Calculated properties

At the r²SCAN+rVV10 level, Ca₂TeSe in P4/mmm shows an average Bader volume of Ca of 14.3 Å^3, an average Bader volume of Te of 46.0 Å^3 and an average Bader volume of Se of 41.4 Å^3. At the r²SCAN+rVV10 level, BaCaNi in P2₁/m shows an average Bader volume of Ba of 41.9 Å^3, an average Bader volume of Ca of 29.7 Å^3 and an average Bader volume of Ni of 31.8 Å^3. At the r²SCAN level, Fe₂NiAuN in P4/mmm shows a plasma frequency ωp of 2.32 eV, a root-mean-square Fermi velocity of 2.50 ×10⁵ m/s, a bulk resistivity × electron mean free path of 24.5 ×10⁻¹⁶ Ω m², a minimum plasma frequency of 1.95 eV, a plasma frequency along the direction where it is highest of 2.48 eV and a best-axis ρλ of 21.7 ×10⁻¹⁶ Ω m². According to r²SCAN+rVV10, C9H12N4O in P-1 has an E_above_hull of 203 meV/atom, a cohesive energy (E_coh) of 4.71 eV atom⁻¹ and a mass per unit volume of 1.44 g/cm³. At the r²SCAN level, NiCuAs₂ in P3̄m1 shows an average Bader volume of Ni of 11.0 Å^3, an average Bader volume of Cu of 12.0 Å^3 and an average Bader volume of As of 18.6 Å^3. According to r²SCAN+rVV10, C₉H₉Br₂CuN₂ in C2/m has an elastic stiffness constant C44 of 2.0 GPa, an elastic stiffness constant C55 of 16.5 GPa, an elastic stiffness constant C66 of 4.6 GPa, an elastic stiffness constant C15 of 3.0 GPa, an elastic stiffness constant C25 of -0.6 GPa and an elastic stiffness constant C35 of -0.4 GPa. At the r²SCAN level, ScZr₃Mn₈ in Cm shows a normalized volume derivative of the magnetic moment, (V/M)(dM/dV) of 1.26 and a bulk modulus −V(∂P/∂V) of 73.5 GPa. According to r²SCAN, LiSr₂Pd₄As₃ in P4̄m2 has a small-sphere absorption in water over the 400–700 nm range of 23 μm²/μm³ and a small-sphere absorption in water over the 700–1350 nm range of 10 μm²/μm³. At the r²SCAN level, Y₂FeRuSi₂ in P4̄m2 shows a magnetic moment per atom of 0.05 μB/atom. At the r²SCAN level, Ti₃Tc₂Ag in P4/mmm shows a distance between the nearest titanium and technetium atoms of 2.61 angstrom and a distance between the nearest titanium and silver atoms of 2.88 angstrom. At the r²SCAN level, Y2Pt6GaB in R-3m shows a N_4d(EF) of Y in states/(eV·Y atom) of 0.27, a N_5d(EF) of Pt in states/(eV·Pt atom) of 0.10, a N_4s(EF) of Ga in states/(eV·Ga atom) of 0.013, a N_4p(EF) of Ga in states/(eV·Ga atom) of 0.13 and a N_2p(EF) of B in states/(eV·B atom) of 0.070. At the r²SCAN level, K3TmF6 in P21/c (remark: 4f levels left out) shows an E_above_hull of 15 meV/atom and a mass per unit volume of 3.67 g/cm³.